According to DD-RSH-CAM, boron incorporated on the barium sublattice in tetragonal BaTiO₃ (P4mm) (remark: the perfect host is probably unstable at 0 K; this method missed its lab check) has a max. stable charge state q of 1 e and a lowest stable charge state of 0.00 e.
According to dielectric-dependent range-separated hybrid r2SCAN, Mo_Zr point defect in suspended monolayer 1T-ZrS₂ has an upper limit of the stable charge-state range of 2 e and a most negative stable charge state of -1 e.
According to r2SCAN+rVV10 with HSE06 band edges, a copper interstitial in 3R-MoS₂ (remark: a lower state may be missing) has a max. stable charge state q of 1 e and a lowest stable charge state of 0.00 e.
According to DD-RSH-CAM, an aluminum interstitial in beta-MoSi₂ (remark: a further charge may be stable; a charge may not be stable; a lower state may be missing; the guest may have taken a host atom's site; this method missed its lab check) has a max. stable charge state q of 3 e.
According to r2SCAN with HSE06 band edges, tin incorporated on the gallium sublattice in zincblende GaP (remark: a further charge may be stable; this method missed its lab check) has a max. stable charge state q of 1 e and a lowest stable charge state of 0.00 e.
According to HSE06 hybrid DFT, Au on Sn's site in rutile SnO2 (P42/mnm) (remark: a lower state may be missing; a further charge may be stable) has a max. stable charge state q of 1 e and a lowest stable charge state of -1 e.
At the HSE06 hybrid DFT level, beryllium incorporated on the silicon sublattice in 4H-SiC (on the 2b site with 4 C neighbours at a mean 1.89 Å) (remark: a lower state may be missing) shows a max. stable charge state q of 0.00 e and a lowest stable charge state of -2 e.
According to r2SCAN with HSE06 band edges, an iron interstitial in zincblende GaAs (F-43m) (remark: a lower state may be missing; a charge may not be stable) has a max. stable charge state q of 2 e.
At the r2SCAN with HSE06 band edges level, interstitial Ni in alpha-AlF3 (R-3c) (remark: a lower state may be missing; a further charge may be stable) shows a max. stable charge state q of 2 e and a lowest stable charge state of -2 e.
According to HSE06 hybrid DFT, bromine incorporated on the oxygen sublattice in rutile TiO₂ (remark: a further charge may be stable; this method missed its lab check) has a max. stable charge state q of 1 e and a lowest stable charge state of 0.00 e.
At the DD-RSH-CAM level, a phosphorus interstitial in β-Si₃N₄ (P6₃/m) (remark: a lower state may be missing; a further charge may be stable; the carriers may be the host's own; a charge may not be stable; this method missed its lab check) shows a max. stable charge state q of 3 e.
At the DD-RSH-CAM level, a nickel interstitial in diamond (C) (remark: a lower state may be missing; a further charge may be stable; this method missed its lab check) shows a max. stable charge state q of 1 e and a lowest stable charge state of 0.00 e.
At the r2SCAN with HSE06 band edges level, interstitial W in monoclinic HfO2 (P21/c) (remark: a lower state may be missing; a further charge may be stable) shows a max. stable charge state q of 6 e and a lowest stable charge state of 0.00 e.
According to r2SCAN with HSE06 band edges, tungsten incorporated on the lead sublattice in tetragonal PbTiO₃ (P4mm) (remark: a further charge may be stable) has a max. stable charge state q of 4 e and a lowest stable charge state of 1 e.
According to HSE06 hybrid DFT, arsenic incorporated on the boron sublattice in h-BN (P6₃/mmc) has a max. stable charge state q of 2 e and a lowest stable charge state of -2 e.
According to DD-RSH-CAM, zirconium incorporated on the tin sublattice in tetragonal SnO (remark: a charge may not be stable; a further charge may be stable; this method missed its lab check) has a max. stable charge state q of 2 e and a lowest stable charge state of 0.00 e.